crystal & symmetry & functional & theoretical density [g/cm^3] & formation energy with respect to competing phases [meV per atom] & atomization energy per atom [eV per atom] \\
\hline
Tl$_2$Si$_2$O$_7$ & C2/m & r2SCAN & 6.80 & 17 & 5.02 \\